Computed values

Crystal & Space group & Case & Method & Remark & Result \\
\hline
beta-Si3N4 & P63/m & Na_Si & DD-RSH-CAM & this charge state isn't settled & d_NN(Na–N) at q = +3 2.30 Å; off-centre displacement of the Na atom at charge +3 2.56 Å; d_NN(Na–N) at q = 0 2.37 Å; off-centre displacement of the Na atom at charge 0 2.24 Å; d_NN(Na–N) at q = -1 2.20 Å; off-centre displacement of the Na atom at charge -1 2.11 Å \\
GaAl7N8 & Cm & Na_i, chemically ordered alloy & r2SCAN meta-GGA & - & d_NN(Na–N) at q = +1 2.10 Å \\